According to PBEsol, B at the Σ5 (210)[001] symmetric tilt grain boundary in fcc Cu (1.17 solute atoms per nm²) (remark: the same calculation in r2SCAN missed its lab check) has a segregation energy from its most stable site in bulk Cu (negative if bound) (most stable site) of -1.69 eV.